Q: What does DFT (LDA) give for Ge1 O2 Sn1 (space group Cm) (remark: doubtful: it includes the strain energy of another functional's geometry)?
A: The formation enthalpy is -1.31 eV atom⁻¹.

Q: What does DFT-PBEsol give for Al1 N3 Sc1 Y1 (space group C2/m) (remark: doubtful: it includes the strain energy of another functional's geometry)?
A: The formation enthalpy is -1.58 eV atom⁻¹.

Task: estimate the r²SCAN+rVV10 result for SnGe5Se2Te4 (space group Cm) (remark: doubtful: it includes the strain energy of another functional's geometry).
Answer: formation enthalpy -0.12 eV atom⁻¹

Task: estimate the DFT-PBE result for Br1 Cl1 In1 K1 (space group P4mm) (remark: doubtful: it includes the strain energy of another functional's geometry).
Answer: formation enthalpy -1.35 eV atom⁻¹

Q: What does DFT-PBE give for Ir1 Ni1 Ru1 Ti1 (space group P4mm) (remark: doubtful: it includes the strain energy of another functional's geometry)?
A: The formation enthalpy is -0.18 eV atom⁻¹.

Q: What does DFT-PBEsol give for Nb1 O6 Ru1 Sr2 (space group P4/mbm)?
A: The formation enthalpy is -2.53 eV atom⁻¹.

Task: estimate the MACE-MPA-0 (machine-learned potential) result for Ir1 Mn1 (space group Pm-3m).
Answer: formation enthalpy -0.21 eV atom⁻¹

Q: What does DFT-PBE give for Hf1 N2 Zr1 (space group P4/mmm)?
A: The formation enthalpy is -1.72 eV atom⁻¹.

Task: estimate the MACE-MPA-0 (machine-learned potential) result for B4 Ca1 Li8 O12 Sr1 (space group P2/m).
Answer: formation enthalpy -2.57 eV atom⁻¹

Task: estimate the r²SCAN+rVV10 result for Mo1 P4 Ta2 W1 (space group Pmm2).
Answer: formation enthalpy -0.77 eV atom⁻¹

Q: What does PBE+U give for Ca1 Cr3 Mn4 O12 (space group Im-3)?
A: The formation enthalpy is -2.11 eV atom⁻¹.

Q: What does DFT-r2SCAN give for O2 Pb1 Te1 Ti1 (space group P4/mmm)?
A: The formation enthalpy is -1.44 eV atom⁻¹.

Task: estimate the DFT (LDA) result for C3 Ge3 Si5 Sn1 (space group Pm) (remark: doubtful: it includes the strain energy of another functional's geometry).
Answer: formation enthalpy 0.29 eV atom⁻¹

Q: What does PET-OMat-S (machine-learned potential) give for Mn2Co3Pt3 (space group Pmm2)?
A: The formation enthalpy is -0.14 eV atom⁻¹.

Task: estimate the MACE-MPA-0 (machine-learned potential) result for Al2 Ge1 O7 Si1 (space group Cm).
Answer: formation enthalpy -2.71 eV atom⁻¹

Q: What does PBE+U give for Cr2 O6 Se1 (space group P42/mnm)?
A: The formation enthalpy is -1.74 eV atom⁻¹.

Task: estimate the DFT (LDA) result for Co1 Mn1 Ni6 (space group R-3m) (remark: doubtful: it includes the strain energy of another functional's geometry).
Answer: formation enthalpy 0.12 eV atom⁻¹

Q: What does DFT (LDA) give for Al5 Au1 Cu4 (space group C2/m) (remark: doubtful: it includes the strain energy of another functional's geometry)?
A: The formation enthalpy is -0.28 eV atom⁻¹.

Task: estimate the DFT-r2SCAN result for Ga5 Ti1 V1 (space group Pmc21).
Answer: formation enthalpy -0.34 eV atom⁻¹

Q: What does DFT-PBEsol give for F1 H3 Mg1 Zn1 (space group Amm2)?
A: The formation enthalpy is -0.74 eV atom⁻¹.

Q: What does PBE+D4 give for calcium dioxide (space group I4/mmm)?
A: The formation enthalpy is -1.95 eV atom⁻¹.
As measured, it has a formation enthalpy of -157.5 kcal/mol (CaC2 type, 298 K).

Q: What does DFT-PBE give for Pr2Ni2In (space group P4/mbm)?
A: The formation enthalpy is -0.42 eV atom⁻¹.

Q: What does DFT-PBEsol give for delafossite LaCuO2 (space group R-3m)?
A: The formation enthalpy is -2.42 eV atom⁻¹.

Task: estimate the DFT-r2SCAN result for Co1 Mn2 Ni1 (space group P4/mmm).
Answer: formation enthalpy -0.26 eV atom⁻¹